Ga$_{3}$PSb$_{2}$ (Imm2); DFT (r2SCAN); longest distance from Ga to its first shell of neighbours 2.654 Å
ZnCdGaAl$_{3}$O$_{8}$ (R3m), +1.5% biaxial strain in the (0001) plane; DFT-LDA; hole mass (harmonic mean over directions) 1.801 m_e
Sr2HfTiO6 (Amm2), -2% uniaxial strain along [010]; DFT (PBE) (remark: doubtful: the k-points may have missed a band edge, or a crossing of bands); electron effective mass 2.14 m_e
CdZn$_{2}$S$_{2}$Se (I$\bar{4}$m2), +1% uniaxial strain along [100]; DFT (PBEsol); lowest optical phonon at the zone centre (negative if imaginary) 60.06 cm⁻¹